Simulation summary

rutile tin(IV) oxide, N_O-Zn_Sn pair, charge -2, spin 1/2, about C2v symmetry, nucleus: Sn with 5 O at 2.07 to 2.10 Å and 1 N at 2.08 Å, 2.08 Å from the atom with the most spin, mean of 2 alike / DD-PBE0 on HSE06 geometries / net spin on the atom (in its Voronoi cell) -0.004 electrons
Ti-substituted 4H-SiC (P63mc, dopant concentration 7.6×10²⁰ cm⁻³, 1.56% of Si positions), periodic array of neutral dopants, site beside 4 C (quasi-cubic), at the undoped r2SCAN lattice, site symmetry 3m, no spin-orbit coupling / r2SCAN meta-GGA (remark: not checked against measurements; another form is close in energy, and other methods may prefer it) / number of free carriers per dopant in the host's bands 0.00
gas-phase dissociative electron attachment e⁻ + SeMe(NEt2) → SeMe⁻ + NEt2 / PBE0-D3(BJ)//ωB97X-D3(BJ) (remark: not checked against measurements) / thermochemical threshold energy at 0 K 0.28 eV
orthorhombic diantimony triselenide, Ti_i defect / HSE06 hybrid DFT (remark: a lower state may be missing; less sure for a partly filled d or f shell; this method missed its lab check) / transition level above valence band (+4/+3) 0.59 eV / transition level below conduction band (+4/+3) 0.85 eV / transition level above valence band (+3/+2) 1.05 eV / transition level below conduction band (+3/+2) 0.39 eV
Si3H8* dissociation to SiH3SiH2SiH2* + H* over Si-precovered, Si-terminated tetragonal WSi2(112) (9.6 adatoms/nm²), 1.24 nm² cell / RPBE//rev-vdW-DF2 / energy of the transition state relative to the gas-phase reactant 0.96 eV / energy of the transition state less that on the clean surface, both relative to the gas 0.25 eV
the (112)[1-10] symmetric tilt grain boundary in C11b MoSi2, pulled along its normal at 0 K with the lateral lattice held, 42-site bicrystal 4.5 Å across at its narrowest with boundaries 14 Å apart, 450 eV cutoff, strain counted from the clean bicrystal's length, tension positive / RPBE (remark: not fully relaxed) / normal stress (at 12% strain) 13.7 GPa
zinc monoxide (ZnO), Cu_Zn-V_Zn pair, net spin 2 μB at charge -1 and 1 μB at charge -2, in a metastable form at charge -1 / HISS / mass-weighted displacement ΔQ between the charge states (-1/-2) 3.12 amu^½ Å / largest displacement of an atom between the charge states (-1/-2) 0.28 Å
polar orthorhombic (Pca21) Hf0.5Zr0.5O2 with Sc on 6.25% of the cation sites and H on 3.12% of the anion sites, stress-free, one quasi-random Hf15Zr15Sc2O62H2 cell / DFT-LDA (remark: not checked against measurements) / Hill bulk modulus 227 GPa / Hill shear modulus 111 GPa
clean InP(110), N atom (bonded to 2 C, and to In of the surface) of intact adsorbed pyridine, coverage 0.68 per nm² / r2SCAN ΔSCF on r2SCAN+rVV10 geometries (remark: not checked against measurements) / initial-state part of the N 1s shift (relative to N bonded to 2 C in gaseous pyridine) 2.33 eV
aluminium nitride (AlN), Be_Al-Ge_Al pair, charge +1, spin 1/2, about C1 symmetry, nucleus: Ge with 4 N at 1.87 to 1.88 Å, part of the defect, 3.75 Å from the atom with the most spin / HSE06 hybrid DFT (remark: the isotropic part lacks core polarization) / principal ⁷³Ge hyperfine value (smallest in size) 0.37 MHz / principal ⁷³Ge hyperfine value (middle in size) 0.53 MHz / principal ⁷³Ge hyperfine value (largest in size) 0.57 MHz
low-density a-InGaZnO4 (ρ = 5.24 g/cm³), In atom (neighbours O at 2.03, 2.06, 2.07 and 2.08 Å; nearest metal In at 3.36 Å; 5.95 Å from the defect) at an O vacancy holding one H (charge 0; as H on metal; the missing O was bonded to 2 Ga and 1 Zn; nearest metals Ga at 1.8 Å, Ga at 1.8 Å, In at 3.0 Å, Zn at 3.1 Å and Zn at 4.0 Å) / HSE06 on r2SCAN geometries (remark: a learned potential made the glass; this form is never the stable one in HSE06) / net s spin on the atom (in its PAW sphere) 0.001 electrons / net p spin on the atom (in its PAW sphere) 0.001 electrons / net d spin on the atom (in its PAW sphere) 0.000 electrons
elemental silicon (Si) (Fd-3m, no. 227), (111) cleavage through a layer of substitutional As on Si sites, 7.8 As per nm² or 1 per primitive cell of the plane, neutral cell, cut between atomic planes 2.36 Å apart / r2SCAN+rVV10 on r2SCAN geometries (remark: not checked against measurements; the guests' form in the crystal is probably only metastable) / change in the rigid work of separation per As atom (from the pure crystal's) -2.00 eV / peak traction (in rigid separation, estimated at r2SCAN's peak opening) 8.27 GPa / relative change in the peak traction (from the pure crystal's, estimated at r2SCAN's peak opening) -63.6 %